Simulation summary

1. Mn₃SnN antiperovskite, Al as a dilute alloying solute: r2SCAN (remark: it replaces Sn) heat of solution at saturation 1.49 eV, change of volume -8.4 Å³ per solute atom
2. B2 FeCo (Pm-3m), dilute Nb solute: r2SCAN (remark: it replaces Fe) heat of solution at saturation 0.79 eV, change of volume 6.5 Å³ per solute atom, solute moment -0.2 μB
3. full-Heusler Co₂MnSi, Pt as a dilute alloying solute: r2SCAN (remark: it replaces Co) heat of solution at saturation 0.38 eV, change of volume 8.3 Å³ per solute atom, solute moment 0.2 μB
4. CrNiSi (Pnma), Sb as a dilute alloying solute: r2SCAN (remark: it replaces Si) heat of solution at saturation 0.99 eV, change of volume 12.2 Å³ per solute atom
5. awaruite (FeNi₃), Ir as a dilute alloying solute: r2SCAN (remark: it replaces Ni) heat of solution at saturation 0.07 eV, change of volume 5.3 Å³ per solute atom, solute moment 0.6 μB
6. florenskyite (TiFeP), Al as a dilute alloying solute: r2SCAN (remark: it replaces P) heat of solution at saturation 0.62 eV, change of volume 5.9 Å³ per solute atom
7. EuCdPb (P6₃mc), P as a dilute alloying solute: r2SCAN (remark: it replaces Pb) heat of solution at saturation 1.20 eV, change of volume -14.7 Å³ per solute atom
8. LaRh₂Ge₂ (I4/mmm), Fe as a dilute alloying solute: r2SCAN (remark: it replaces Rh) heat of solution at saturation 0.32 eV, change of volume -0.2 Å³ per solute atom, solute moment 2.4 μB
9. MnGe (P213), dilute Se solute: r2SCAN (remark: it replaces Ge) heat of solution at saturation 1.68 eV, change of volume 9.2 Å³ per solute atom
10. HfMn₆Ge₆ (P6/mmm), Ga as a dilute alloying solute: r2SCAN (remark: it replaces Ge) heat of solution at saturation 0.02 eV, change of volume 0.5 Å³ per solute atom, solute moment 0.1 μB
11. pyrite-type PtBi2 (Pa-3), dilute Ir solute: r2SCAN+rVV10 (remark: it replaces Pt) heat of solution at saturation 0.18 eV, change of volume -3.6 Å³ per solute atom
12. Sr₂CoScAsO₃ (P4/nmm), Ta as a dilute alloying solute: r2SCAN (remark: it replaces Sc) heat of solution at saturation 1.47 eV, change of volume -3.6 Å³ per solute atom
13. TmMn₁₂ (I-4m2), Al as a dilute alloying solute: r2SCAN (remark: it replaces Mn) heat of solution at saturation 0.15 eV, change of volume -1.4 Å³ per solute atom
14. TiPt8 (I4/mmm), dilute Cu solute: r2SCAN (remark: it replaces Ti) heat of solution at saturation 0.08 eV, change of volume -2.2 Å³ per solute atom
15. Ta2GaC MAX phase (P63/mmc), dilute Al solute: r2SCAN (remark: it replaces Ga) heat of solution at saturation 0.10 eV, change of volume 2.3 Å³ per solute atom
16. epsilon-Ag₃Sn (Pmmn), Sb as a dilute alloying solute: r2SCAN (remark: it replaces Sn) heat of solution at saturation 0.14 eV, change of volume 2.5 Å³ per solute atom
17. Ti₆Ni₁₆Si₇ (Fm-3m), Ga as a dilute alloying solute: r2SCAN (remark: it replaces Si) heat of solution at saturation 0.30 eV, change of volume 3.0 Å³ per solute atom
18. L12 Fe₃Ge, As as a dilute alloying solute: r2SCAN (remark: it replaces Ge) heat of solution at saturation 0.09 eV, change of volume 1.9 Å³ per solute atom
19. Mg₂CoRh₅B₂ (P4/mbm), P as a dilute alloying solute: r2SCAN (remark: it replaces Co) heat of solution at saturation -0.71 eV, change of volume -2.7 Å³ per solute atom
20. Cr₂N (P-31m), Co as a dilute alloying solute: r2SCAN (remark: it replaces Cr) heat of solution at saturation 0.84 eV, change of volume -0.6 Å³ per solute atom, solute moment 1.5 μB
21. Zr₂Si (I4/mcm), dilute B_Si: r2SCAN heat of solution at saturation 0.94 eV, change of volume -7.9 Å³ per solute atom
22. Nb₂CS MAX phase, Cu as a dilute alloying solute: r2SCAN (remark: it replaces S) heat of solution at saturation 0.32 eV, change of volume -2.4 Å³ per solute atom
23. L12 ScAl₃ (Pm-3m), Ru as a dilute alloying solute: r2SCAN (remark: it replaces Al) heat of solution at saturation 0.78 eV, change of volume -2.7 Å³ per solute atom
24. Cu3Ti-type Cu₃Sn, Sc as a dilute alloying solute: r2SCAN (remark: it replaces Sn) heat of solution at saturation 1.14 eV, change of volume -0.3 Å³ per solute atom